Relaxed structures from a DFT study of interstitial Ga near the interface of amorphous Al2O3 on amorphous InGaZn4O7

They can include metastable forms and reference structures, such as a clean host or a free molecule. Learned potentials proposed many of the starting structures, and made any amorphous part.

A periodic cell (Al52Ga12In11O155Zn44, charge +2, net moment 1 μB), relaxed in HSE06:
274
Lattice="11 0 0 0 11 0 0 0 25.5228" pbc="T T T"
Al 3.651 1.353 0.057
Zn 3.603 4.405 0.071
Zn 0.589 1.375 0.223
O 5.562 3.93 0.169
O 8.577 7.749 0.164
Al 10.701 4.603 0.317
Zn 2.22 7.006 0.4
Zn 5.108 8.64 0.378
Ga 6.669 0.497 0.493
Zn 10.523 7.905 0.457
O 7.011 9.722 0.561
In 7.59 5.806 0.679
O 3.22 8.859 0.777
Zn 8.639 2.296 1.418
O 3.007 5.626 1.422
O 6.031 7.192 1.4
O 3.985 1.88 1.702
O 10.45 1.564 1.834
O 6.894 1.361 2.095
O 7.791 3.981 2.066
O 10.878 4.494 2.102
O 0.887 7.605 2.071
In 7.758 8.447 2.113
In 5.745 3.197 2.282
Zn 4.483 6.526 2.377
O 8.684 6.59 2.545
Zn 1.375 5.695 2.578
Zn 2.381 8.914 2.638
Zn 10.737 10.905 2.817
O 9.549 9.359 2.95
O 1.699 10.702 3.027
Ga 3.073 0.971 3.055
Zn 0.351 2.815 3.158
O 4.897 4.88 3.31
Zn 10.51 7.699 3.527
In 8.953 4.834 3.645
O 3.813 7.911 3.618
O 6.97 9.565 3.645
O 4.433 0.009 3.817
Zn 6.347 0.627 3.836
O 2.198 2.466 3.789
O 5.555 2.526 4.373
O 1.962 5.472 4.447
Zn 5.279 8.966 4.446
In 3.448 3.881 4.628
Ga 8.659 9.992 4.605
O 10.228 3.416 4.689
O 10.285 0.154 4.795
Zn 5.77 5.739 4.843
O 0.961 8.386 4.822
O 9.977 6.322 5.031
Zn 2.637 7.304 5.084
Zn 1.032 10.335 5.239
O 7.593 5.028 5.285
O 7.678 0.403 5.359
O 6.369 7.386 5.577
Zn 4.317 0.557 5.68
In 0.39 4.856 5.754
O 8.947 8.627 5.814
Zn 9.425 1.548 5.924
Ga 8.14 6.862 5.934
O 4.652 4.649 6.08
O 2.461 0.3 6.165
In 6.463 3.236 6.18
O 5.012 9.748 6.216
In 10.79 7.955 6.559
O 1.817 3.632 6.688
O 3.264 7.698 6.862
Zn 6.626 10.778 6.896
O 5.417 1.457 7.035
Zn 1.542 1.709 6.998
O 8.204 2.468 7.139
Zn 5.383 8.121 7.238
Zn 2.918 9.623 7.319
O 0.822 9.512 7.383
O 0.538 6.196 7.46
O 10.729 1.503 7.577
O 8.704 6.871 7.766
Zn 4.669 5.119 7.966
O 6.232 4.023 8.195
Zn 2.312 6.84 8.271
O 6.782 9.583 8.404
Zn 9.705 2.876 8.528
Ga 1.964 3.874 8.537
Zn 0.07 10.832 8.543
Zn 4.242 1.21 8.56
O 5.597 6.739 8.554
Zn 6.991 2.349 8.784
Zn 7.29 5.604 8.83
O 2.588 2.171 8.912
O 3.876 10.311 8.896
Zn 10.201 5.754 8.993
O 3.107 5.163 9.139
In 8.34 8.478 9.175
O 0.389 4.044 9.426
O 8.77 4.45 9.361
O 9.567 10.107 9.648
O 5.693 1.369 9.933
O 2.203 7.78 9.906
Zn 5.691 10.202 10.013
O 8.588 2.003 10.068
O 1.231 10.991 10.167
O 10.299 7.142 10.393
Zn 5.523 7.252 10.412
O 7.506 7.092 10.467
In 2.871 9.612 10.617
Ga 8.574 0.319 10.742
In 2.17 1.712 10.972
Ga 8.417 3.634 11.101
Ga 0.972 7.265 11.131
Zn 3.435 5.109 11.206
O 4.736 8.827 11.22
O 7.221 10.259 11.245
O 6.599 3.833 11.342
Zn 10.918 10.121 11.283
Ga 5.396 2.427 11.39
Zn 0.397 4.341 11.389
O 3.706 3.181 11.551
O 3.423 0.275 11.82
Zn 8.854 6.892 11.842
O 9.6 4.856 11.852
O 4.902 6.124 11.953
O 0.656 2.56 12.132
O 1.657 5.761 12.058
O 0.954 8.797 12.13
O 9.689 0.239 12.216
Zn 6.388 5.207 12.75
O 8.438 2.541 12.887
Zn 4.703 7.842 12.972
Zn 7.633 9.726 13.009
O 5.595 1.563 13.114
Ga 10.139 1.842 13.096
Al 4.053 0.525 13.417
O 8.957 8.345 13.409
O 7.943 6.033 13.594
Zn 9.669 5.175 13.777
Zn 10.864 8.584 13.751
O 2.967 7.543 13.861
Zn 4.232 3.254 14.013
Al 1.981 6.074 14.004
Ga 7.078 2.34 14.111
O 6.276 8.383 14.08
O 3.111 1.675 14.242
Zn 1.477 2.684 14.166
O 6.126 3.985 14.311
O 2.669 4.44 14.252
O 0.206 6.639 14.275
O 0.119 1.192 14.442
O 10.547 3.68 14.439
O 4.167 10.007 14.366
O 7.143 10.725 14.634
Al 7.718 7.449 14.67
Al 2.813 8.918 14.936
O 1.19 9.606 14.867
Al 5.741 9.781 15.255
Al 0.317 10.963 15.594
O 7.832 1.923 15.786
O 9.646 10.323 15.945
Al 8.1 0.2 16.011
Al 5.884 4.796 15.969
O 4.348 5.693 16.01
O 6.832 6.456 16.039
O 4.526 3.252 16.132
O 1.865 6.041 16.053
Al 0.231 6.697 16.081
O 8.988 7.582 16.102
Al 10.739 3.734 16.151
Al 2.966 4.42 16.15
O 1.478 3.258 16.296
O 5.295 0.195 16.576
O 10.117 5.391 16.609
O 3.179 8.41 16.587
O 6.338 8.954 16.708
O 7.458 4.294 16.894
Al 8.326 5.876 16.928
Al 9.707 8.918 17.01
O 0.844 0.55 17.091
Al 4.819 1.82 17.093
O 0.344 8.227 17.052
O 9.874 2.856 17.339
Al 3.452 6.508 17.359
Al 7.984 2.672 17.488
Al 1.604 1.998 17.55
O 7.72 0.024 17.745
Al 6.365 7.54 17.792
Al 1.935 8.689 17.816
O 3.276 1.556 17.956
O 3.049 4.742 17.955
Al 6.066 10.297 17.983
O 6.176 2.429 18.128
O 4.988 6.608 18.405
O 7.767 6.588 18.49
O 2.369 7.209 18.638
O 9.452 9.453 18.665
O 2.251 10.059 18.838
O 1.12 2.963 18.966
O 8.689 1.953 19.126
Ga 10.662 5.952 19.055
O 5.994 8.858 19.081
Al 8.881 0.177 19.228
Al 10.21 2.93 19.192
O 5.112 0.189 19.35
Al 3.357 0.372 19.263
O 9.421 4.586 19.376
Al 2.573 4.148 19.512
Al 5.78 3.085 19.685
O 6.457 4.704 19.988
Al 5.174 5.937 20.026
O 3.996 3.108 20.11
O 1.067 5.31 20.13
Al 8.104 5.6 20.075
Al 10.04 8.637 20.071
O 10.645 0.231 20.203
O 0.764 8.467 20.199
O 9.482 6.998 20.335
Al 2.173 7.064 20.385
Al 1.189 10.212 20.381
O 3.541 5.588 20.59
Al 5.103 8.651 20.583
O 7.758 10.808 20.569
O 2.444 0.452 20.791
Al 6.127 0.366 20.9
O 10.606 2.861 21
O 3.378 8.35 20.997
O 5.975 2.102 21.132
O 5.883 7.131 21.147
Al 0.551 4.234 21.486
O 9.456 9.157 21.626
O 5.33 9.984 21.67
Al 10.824 1.265 21.764
Al 4.348 2.634 21.845
O 8.384 5.625 21.933
O 2.206 3.789 22.006
O 1.889 6.668 22.134
Al 9.062 7.336 22.145
Al 8.386 10.478 22.245
O 0.816 10.268 22.339
Al 3.299 5.33 22.512
Al 2.386 0.361 22.595
O 9.266 1.076 22.553
O 4.022 1.145 22.732
O 4.743 4.097 22.797
Al 3.045 8.064 22.789
O 10.75 4.85 22.927
O 6.847 0.349 22.979
O 1.15 1.661 22.989
O 7.653 7.941 22.983
O 4.261 6.802 23.141
Al 6.019 7.196 23.066
O 10.481 7.526 23.212
Al 8.912 4.661 23.317
O 7.576 3.4 23.352
Al 10.62 9.336 23.414
Al 5.093 10.569 23.39
Al 7.934 1.681 23.537
O 3.232 9.867 23.452
Al 0.842 6.373 23.636
Al 1.718 3.271 23.802
O 8.963 9.929 23.898
Al 6.065 4.22 24.001
O 2.292 5.086 24.064
O 5.758 8.855 24.073
O 6.619 5.864 24.162
O 1.975 7.877 24.219
Al 7.707 8.866 24.557
O 3.109 2.752 24.75
Al 2.137 9.588 25.022
O 5.063 0.403 25.076
O 0.454 3.195 25.106
O 9.087 4.755 25.1
O 0.321 9.535 25.085
O 8.019 1.495 25.258
O 0.352 6.17 25.387
O 2.198 0.343 25.492

A periodic cell (Al52Ga12In11O155Zn44, charge +1), relaxed in HSE06:
274
Lattice="11 0 0 0 11 0 0 0 25.5228" pbc="T T T"
Al 3.64 1.353 0.051
Zn 3.589 4.404 0.053
Zn 0.58 1.369 0.207
O 5.547 3.919 0.169
O 8.568 7.75 0.164
Al 10.699 4.601 0.316
Zn 2.222 7 0.39
Zn 10.519 7.91 0.43
Zn 5.101 8.637 0.373
Ga 6.663 0.498 0.495
O 7.005 9.724 0.565
In 7.586 5.814 0.67
O 3.213 8.855 0.774
Zn 8.634 2.3 1.42
O 3.005 5.623 1.421
O 6.027 7.194 1.409
O 3.976 1.877 1.7
O 10.448 1.564 1.832
O 6.887 1.365 2.098
O 7.785 3.987 2.065
O 10.878 4.492 2.1
O 0.881 7.606 2.073
In 7.755 8.451 2.111
In 5.736 3.199 2.278
Zn 4.476 6.525 2.379
Zn 1.371 5.701 2.575
O 8.686 6.597 2.551
Zn 2.375 8.912 2.63
Zn 10.739 10.907 2.818
O 9.544 9.367 2.947
O 1.696 10.699 3.029
Ga 3.068 0.969 3.054
Zn 0.348 2.814 3.155
O 4.888 4.88 3.315
Zn 10.499 7.698 3.523
In 8.948 4.836 3.646
O 3.807 7.913 3.621
O 6.965 9.568 3.644
O 4.429 0.013 3.822
Zn 6.341 0.633 3.842
O 2.194 2.464 3.791
O 5.562 2.531 4.371
O 1.958 5.472 4.448
Zn 5.279 8.959 4.449
In 3.441 3.88 4.636
Ga 8.654 9.995 4.601
O 10.223 3.415 4.685
O 10.282 0.156 4.796
Zn 5.764 5.733 4.85
O 0.945 8.379 4.829
O 9.972 6.315 5.036
Zn 2.626 7.309 5.085
O 7.589 5.028 5.288
Zn 1.016 10.324 5.256
O 7.677 0.405 5.363
O 6.361 7.381 5.582
Zn 4.309 0.54 5.689
In 0.386 4.851 5.754
O 8.94 8.623 5.799
Zn 9.428 1.546 5.935
Ga 8.133 6.862 5.94
O 4.648 4.642 6.086
O 2.455 0.285 6.173
In 6.465 3.229 6.185
O 5.024 9.744 6.218
In 10.772 7.943 6.569
O 1.815 3.626 6.682
O 3.259 7.703 6.863
Zn 6.631 10.776 6.906
O 5.416 1.452 7.029
Zn 1.546 1.7 7.013
O 8.21 2.471 7.144
Zn 5.384 8.127 7.251
Zn 2.899 9.617 7.34
O 0.803 9.509 7.381
O 0.539 6.187 7.46
O 10.731 1.498 7.584
O 8.717 6.887 7.766
Zn 4.674 5.115 7.975
O 6.242 4.027 8.194
Zn 2.315 6.83 8.27
O 6.789 9.579 8.413
Zn 9.719 2.877 8.547
Ga 1.966 3.873 8.534
Zn 4.256 1.201 8.564
O 5.599 6.737 8.558
Zn 0.063 10.825 8.559
Zn 7.009 2.364 8.803
O 2.595 2.165 8.889
Zn 7.297 5.608 8.85
O 3.877 10.303 8.901
Zn 10.207 5.75 9.004
O 3.108 5.16 9.136
In 8.354 8.485 9.206
O 0.391 4.039 9.424
O 8.774 4.454 9.376
O 9.572 10.118 9.669
O 5.703 1.371 9.934
O 2.198 7.776 9.898
Zn 5.701 10.2 10.03
O 8.594 2.012 10.073
O 1.242 10.98 10.163
O 10.295 7.145 10.391
Zn 5.527 7.242 10.421
O 7.511 7.085 10.47
In 2.872 9.597 10.63
Ga 8.585 0.334 10.768
In 2.188 1.705 10.952
Ga 8.425 3.637 11.131
Ga 0.969 7.265 11.132
Zn 3.423 5.112 11.234
O 4.744 8.821 11.222
O 6.6 3.849 11.33
Zn 10.939 10.159 11.332
O 7.238 10.256 11.254
Ga 5.404 2.437 11.39
Zn 0.401 4.335 11.407
O 3.711 3.18 11.525
O 3.438 0.271 11.81
O 9.612 4.854 11.885
Zn 8.859 6.871 11.858
O 4.907 6.121 11.959
O 0.68 2.541 12.094
O 1.654 5.765 12.057
O 0.974 8.8 12.122
O 9.7 0.271 12.235
Zn 6.398 5.208 12.762
O 8.407 2.514 12.865
Zn 4.724 7.838 12.985
Zn 7.665 9.731 13.024
O 5.605 1.556 13.099
Ga 10.149 1.896 13.128
Al 4.074 0.521 13.405
O 8.986 8.352 13.42
O 7.951 6.046 13.574
Zn 10.901 8.574 13.778
Zn 9.722 5.229 13.851
O 2.985 7.54 13.865
Zn 4.238 3.264 14.043
Ga 7.074 2.328 14.113
Zn 1.508 2.651 14.133
Al 1.978 6.092 14.059
O 6.3 8.391 14.077
O 3.144 1.673 14.239
O 10.546 3.566 14.298
O 6.121 3.977 14.315
O 2.663 4.442 14.251
O 0.226 6.657 14.305
O 0.152 1.159 14.425
O 4.192 10.004 14.35
O 7.15 10.737 14.639
Al 7.739 7.448 14.673
O 1.238 9.645 14.817
Al 2.833 8.923 14.93
Al 5.753 9.781 15.255
Al 0.336 10.949 15.594
O 7.84 1.928 15.788
O 9.654 10.335 15.946
Al 8.111 0.204 16.02
Al 10.68 3.648 16.03
Al 5.868 4.795 15.978
O 4.333 5.693 16.006
O 6.835 6.442 16.004
O 4.514 3.253 16.144
O 1.846 6.035 16.063
O 8.992 7.602 16.131
Al 2.936 4.428 16.158
O 9.928 5.286 16.181
Al 0.169 6.65 16.187
O 1.441 3.262 16.269
O 5.295 0.197 16.575
O 3.211 8.42 16.575
O 6.332 8.948 16.708
O 7.398 4.282 16.926
Al 8.313 5.846 16.899
O 0.393 8.325 16.958
Al 9.736 8.932 17.02
O 0.839 0.566 17.089
Al 4.812 1.819 17.104
O 9.862 2.87 17.317
Al 3.46 6.511 17.366
Al 1.589 2.018 17.545
Al 7.972 2.676 17.498
O 7.721 0.014 17.75
Al 6.375 7.537 17.796
Al 1.948 8.702 17.788
O 3.263 1.561 17.952
O 3.043 4.743 17.957
Al 6.062 10.291 17.979
O 6.169 2.406 18.148
O 5 6.596 18.401
O 7.76 6.573 18.46
O 2.404 7.242 18.634
O 9.482 9.465 18.679
Ga 10.764 5.932 18.79
O 2.236 10.06 18.836
O 1.113 2.972 18.965
O 8.704 1.949 19.117
O 5.988 8.856 19.084
Al 8.897 0.175 19.233
Al 10.207 2.962 19.179
O 5.098 0.178 19.343
Al 3.339 0.372 19.256
O 9.447 4.597 19.352
Al 2.568 4.168 19.525
Al 5.784 3.099 19.694
O 6.475 4.708 19.998
Al 5.192 5.938 20.029
O 3.995 3.113 20.114
O 1.085 5.333 20.111
Al 8.165 5.618 20.054
Al 10.025 8.59 20.075
O 10.658 0.257 20.224
O 0.752 8.451 20.201
O 9.376 7.023 20.373
Al 2.137 7.061 20.372
Al 1.181 10.197 20.392
O 3.557 5.59 20.596
Al 5.083 8.653 20.581
O 7.761 10.809 20.571
O 2.445 0.448 20.79
Al 6.122 0.36 20.881
O 10.592 2.9 20.999
O 3.358 8.356 20.999
O 5.97 2.093 21.133
O 5.867 7.143 21.157
Al 0.539 4.285 21.454
O 9.497 9.184 21.646
Al 10.808 1.312 21.745
O 5.326 9.988 21.668
Al 4.344 2.63 21.843
O 2.189 3.797 22.002
O 8.38 5.593 21.96
O 1.882 6.664 22.134
Al 9.042 7.314 22.146
Al 8.394 10.483 22.245
O 0.865 10.215 22.346
Al 3.293 5.334 22.502
Al 2.381 0.347 22.587
O 9.264 1.089 22.557
O 4.012 1.146 22.738
O 4.736 4.091 22.802
Al 3.031 8.065 22.781
O 10.764 4.843 22.939
O 6.847 0.343 22.991
O 1.137 1.648 22.978
O 7.645 7.944 22.982
O 4.249 6.808 23.147
Al 6.008 7.2 23.064
O 10.463 7.51 23.222
Al 8.927 4.638 23.318
O 7.569 3.392 23.375
Al 10.612 9.326 23.38
Al 5.09 10.571 23.388
Al 7.927 1.674 23.546
O 3.245 9.863 23.464
Al 0.835 6.37 23.634
Al 1.697 3.274 23.78
O 8.96 9.934 23.903
Al 6.059 4.222 24.002
O 2.291 5.087 24.065
O 5.758 8.858 24.077
O 6.591 5.873 24.18
O 1.966 7.875 24.217
Al 7.701 8.872 24.551
O 3.079 2.747 24.748
Al 2.129 9.585 25.011
O 5.059 0.409 25.078
O 0.438 3.189 25.096
O 9.084 4.752 25.105
O 0.312 9.534 25.07
O 8.022 1.489 25.267
O 0.352 6.168 25.392
O 2.191 0.336 25.499

A periodic cell (Al52Ga11In11O155Zn44), relaxed in r2SCAN:
273
Lattice="11 0 0 0 11 0 0 0 25.5228" pbc="T T T"
Al 3.612 1.355 0.05
Zn 3.546 4.388 0.052
Zn 0.55 1.338 0.207
O 5.495 3.878 0.181
O 8.56 7.76 0.184
Al 10.674 4.581 0.352
Zn 2.248 6.963 0.372
Zn 5.086 8.639 0.389
Ga 6.641 0.507 0.523
Zn 10.516 7.903 0.454
O 7.005 9.737 0.585
In 7.563 5.827 0.673
O 3.202 8.842 0.795
Zn 8.611 2.313 1.436
O 2.987 5.603 1.447
O 6.008 7.205 1.445
O 3.938 1.874 1.712
O 10.421 1.565 1.841
O 6.867 1.372 2.131
O 7.753 3.995 2.072
O 10.847 4.474 2.144
O 0.867 7.604 2.102
In 7.746 8.464 2.129
In 5.692 3.2 2.284
Zn 4.456 6.523 2.395
Zn 1.349 5.702 2.588
O 8.694 6.61 2.582
Zn 2.361 8.897 2.63
Zn 10.713 10.902 2.798
O 9.54 9.37 2.965
O 1.669 10.68 3.048
Ga 3.047 0.957 3.067
Zn 0.328 2.783 3.177
O 4.857 4.881 3.338
Zn 10.475 7.682 3.535
O 3.793 7.916 3.633
In 8.934 4.824 3.652
O 6.954 9.6 3.661
O 2.155 2.433 3.824
O 4.399 10.991 3.839
Zn 6.308 0.638 3.871
O 5.504 2.525 4.39
O 1.947 5.469 4.456
Zn 5.276 8.95 4.451
Ga 8.647 10.028 4.613
O 10.193 3.371 4.716
In 3.422 3.846 4.686
O 10.284 0.176 4.8
Zn 5.737 5.741 4.847
O 0.917 8.378 4.859
O 9.949 6.311 5.055
Zn 2.603 7.308 5.084
Zn 1.027 10.326 5.182
O 7.564 5.015 5.296
O 7.678 0.455 5.372
O 6.343 7.381 5.574
Zn 4.297 0.503 5.722
In 0.372 4.83 5.757
O 8.91 8.648 5.809
Zn 9.438 1.585 5.933
Ga 8.118 6.87 5.928
O 4.649 4.654 6.117
O 2.434 0.229 6.179
In 6.459 3.235 6.201
O 5.107 9.761 6.214
In 10.743 7.95 6.607
O 1.829 3.589 6.658
O 3.256 7.745 6.842
Zn 6.67 10.807 6.936
O 5.408 1.462 7.032
Zn 1.535 1.654 7.013
O 8.218 2.478 7.179
Zn 5.338 8.16 7.256
O 0.579 6.165 7.442
Zn 2.786 9.608 7.426
O 0.754 9.492 7.492
O 10.722 1.504 7.603
O 8.743 6.901 7.749
Zn 4.699 5.123 7.997
O 6.271 4.05 8.232
Zn 2.35 6.801 8.233
Ga 1.984 3.848 8.518
O 5.606 6.773 8.542
O 6.789 9.655 8.478
Zn 4.271 1.18 8.572
Zn 9.733 2.884 8.58
Zn 0.033 10.858 8.635
O 2.586 2.122 8.84
Zn 7.039 2.369 8.824
Zn 7.317 5.641 8.862
O 3.853 10.304 8.905
Zn 10.257 5.741 8.952
O 3.123 5.136 9.123
In 8.37 8.517 9.183
O 0.418 4.011 9.445
O 8.81 4.493 9.378
O 9.519 10.171 9.736
O 5.712 1.42 9.938
O 2.371 7.715 9.873
O 8.608 2.071 10.136
Zn 5.735 10.263 10.117
O 1.17 10.967 10.239
O 10.431 7.161 10.261
O 7.536 7.088 10.443
Zn 5.535 7.288 10.403
In 2.857 9.608 10.668
Ga 8.596 0.404 10.897
In 2.166 1.694 10.903
Ga 8.43 3.729 11.147
Ga 1.073 7.276 11.071
Zn 3.456 5.141 11.216
O 4.782 8.863 11.232
Ga 5.397 2.513 11.378
O 3.682 3.208 11.448
O 6.603 3.928 11.369
Zn 0.354 4.446 11.406
Zn 10.791 9.958 11.388
O 7.184 10.44 11.428
O 3.523 0.334 11.746
Zn 8.975 6.938 11.78
O 9.579 4.977 11.932
O 4.929 6.159 11.951
O 1.206 8.825 12.05
O 0.72 2.635 12.102
O 1.692 5.783 12.066
O 9.852 0.421 12.258
O 9.401 8.675 12.623
Zn 6.463 5.333 12.792
O 8.463 2.654 12.919
Zn 4.707 7.875 12.967
O 5.599 1.681 13.143
Ga 10.196 2.021 13.1
Zn 7.735 9.575 13.067
Al 4.079 0.584 13.369
O 7.969 6.291 13.639
Zn 10.986 8.636 13.715
Zn 1.666 2.98 13.844
O 2.997 7.617 13.881
Zn 9.653 5.42 14.027
Al 2.029 6.143 14.039
O 3.071 1.729 14.14
Ga 7.112 2.417 14.135
Zn 4.354 3.249 14.1
O 6.265 8.375 14.086
O 10.743 3.898 14.237
O 2.83 4.53 14.2
O 6.21 4.086 14.348
O 0.283 6.774 14.287
O 4.184 10.081 14.324
O 7.184 10.663 14.622
O 10.913 1.538 14.735
O 1.211 9.811 14.745
Al 2.808 9.031 14.914
Al 7.473 7.378 14.976
Al 5.728 9.812 15.256
Al 0.35 0.086 15.604
O 7.81 1.892 15.787
Al 10.852 3.085 15.771
O 8.8 8.138 15.785
Al 8.108 0.167 16.005
O 4.36 5.688 16.039
O 1.889 5.998 16.032
O 9.738 10.515 16.036
O 4.588 3.223 16.142
Al 2.979 4.422 16.148
Al 5.907 4.798 16.057
Al 0.257 6.637 16.114
O 1.595 3.186 16.199
O 6.806 6.395 16.247
O 9.873 5.658 16.398
O 5.327 0.201 16.552
O 3.104 8.517 16.55
O 6.152 8.883 16.705
O 7.357 4.175 16.981
O 0.301 8.201 17.019
Al 9.701 8.994 16.96
O 0.937 0.626 17.084
Al 4.878 1.801 17.14
O 9.864 2.991 17.157
Al 3.486 6.46 17.424
Al 7.991 2.597 17.504
Al 8.513 5.425 17.474
Al 1.722 2.046 17.564
O 7.704 10.931 17.735
Al 6.385 7.468 17.805
Al 1.889 8.675 17.815
O 3.082 4.696 17.95
O 3.344 1.54 17.991
Al 6.039 10.222 17.977
O 6.202 2.336 18.231
O 4.988 6.577 18.463
O 7.747 6.612 18.579
O 2.391 7.212 18.607
O 9.511 9.437 18.678
O 2.181 10.049 18.843
O 1.123 2.965 18.929
O 8.866 1.888 18.984
Al 10.239 3.128 19.028
O 9.16 4.59 19.036
O 6.019 8.819 19.115
Al 8.941 0.133 19.216
O 5.083 0.11 19.336
Al 3.326 0.319 19.272
Al 2.522 4.203 19.527
Al 5.749 3.1 19.736
O 3.954 3.111 20.133
O 6.453 4.692 20.062
O 1.124 5.319 20.067
Al 8.186 5.625 20.124
Al 5.19 5.931 20.093
Al 10.001 8.498 20.068
O 0.727 8.413 20.166
O 10.675 0.26 20.285
Al 2.013 6.981 20.333
Al 1.167 10.151 20.441
O 9.351 6.979 20.467
O 3.561 5.58 20.64
Al 5.053 8.637 20.586
O 7.774 10.846 20.56
O 2.454 0.408 20.81
Al 6.11 0.334 20.855
O 10.511 3.059 20.903
O 3.316 8.338 20.98
O 5.92 2.058 21.157
O 5.851 7.148 21.213
Al 0.54 4.388 21.416
O 9.504 9.182 21.646
Al 10.728 1.467 21.651
O 5.312 9.982 21.677
Al 4.283 2.619 21.862
O 2.156 3.787 22.038
O 8.358 5.543 22.018
O 1.827 6.651 22.147
Al 9.019 7.292 22.189
Al 8.418 10.506 22.23
O 0.956 10.054 22.384
O 9.234 1.155 22.535
Al 3.27 5.337 22.514
Al 2.344 0.32 22.598
O 3.962 1.145 22.788
O 4.703 4.081 22.827
Al 2.968 8.074 22.756
O 1.058 1.626 22.922
O 6.844 0.32 23.02
O 10.769 4.816 22.97
O 7.631 7.924 23.028
Al 5.969 7.214 23.101
O 4.201 6.827 23.174
Al 8.936 4.588 23.345
O 10.427 7.491 23.283
O 7.536 3.381 23.414
Al 10.615 9.305 23.389
Al 5.074 10.566 23.4
O 3.261 9.845 23.502
Al 7.897 1.665 23.57
Al 0.81 6.36 23.667
Al 1.627 3.268 23.766
O 8.968 9.953 23.899
Al 6.024 4.215 24.019
O 2.266 5.092 24.097
O 5.753 8.866 24.108
O 6.524 5.876 24.232
O 1.933 7.866 24.239
Al 7.702 8.895 24.56
O 3.003 2.737 24.758
Al 2.116 9.569 25.021
O 5.043 0.417 25.101
O 0.382 3.161 25.108
O 9.065 4.74 25.132
O 0.292 9.535 25.107
O 8.02 1.481 25.296
O 0.337 6.148 25.439
O 2.167 0.323 25.508
